optB88-vdW//rev-vdW-DF2 predicts that the elementary step CHCCHCCCHCHO* + O* → CHCCHCCCHCO* + OH* on Ru(10-11) (remark: the same calculation in rev-vdW-DF2 missed its lab check; a lower path, on which other bonds change too, may exist; the barrier may be far too high, as the path may not begin at the reactant's lowest pose) has an activation barrier from the separately adsorbed reactants of 1.83 eV. rev-vdW-DF2 predicts that HI* + F* → HF* + I* on Mo(110) (remark: this method missed its lab check) has an activation barrier from the separately adsorbed reactants of 0.04 eV.